Within HSE06 on r2SCAN geometries, an O atom (bonded to 3 In at 2.07 to 2.11 Å) in reduced-density amorphous InGaZnO₄ (ρ = 4.75 g cm⁻³) (melt-quench model no. 2, without defects) (remark: such values missed their lab check; a learned potential made the glass) is found to have a ¹⁷O C_Q of 5.13 MHz.
the reaction CCC* → C2* + C* on Al-terminated θ-CuAl₂(001) was studied in optB88-vdW//rev-vdW-DF2 (remark: the same calculation in rev-vdW-DF2 missed its lab check; the surface itself rearranges; a much lower path may exist), where its ETS − EIS, with the adsorbed reactant as initial state equals 1.43 eV.
The etch step (*O)3Si(OH) + H2O(g) + H2O(g) → (*O)2Si(OH)2 + *OH + H2O(g) (H2O breaking the Si-O back bond, with a second H2O as the proton's relay) on amorphous SiO2 with 4.1 OH per nm² (at a site where one Si atom starts bonded to O at 1.59, O at 1.61, O at 1.64, O at 1.65 Å, 1.45 nm² cell) was studied in r2SCAN+rVV10 (remark: one patch of a glass that a learned potential made; one site of one small amorphous model; the surface is metastable, as it has a lower form), where its Si-O separation at the saddle point (bond formed in the reaction) equals 1.78 angstrom, its O-H distance at the transition state (a bond that the reaction forms, shorter of two) equals 1.01 Å, its O-H distance at the transition state (a bond that the reaction forms, longer of two) equals 1.22 Å, its O-H interatomic distance at the saddle point, shorter of two bonds the reaction breaks equals 1.20 angstrom, its r‡(O-H), longer of two cleaved bonds equals 1.60 angstrom and its interatomic Si-O distance in the activated complex (bond cleaved by the reaction) equals 1.83 angstrom.
the fourth transition state in the aqueous cleavage of the Si-O bond of SiF3-OSiH3 (a cluster model of SiO2) by water (helped by H3PO4) (3 further explicit waters, etchant at 1 mol/L, associative path; at this point: Si-O breaks) was studied in ωB97M-V/SMD//B3LYP-D4, where its WBI of the Si–O bond to the leaving group equals 0.12, its q_IAO(central Si) equals 2.08 e and its IAO charge on the leaving O equals -0.89 e.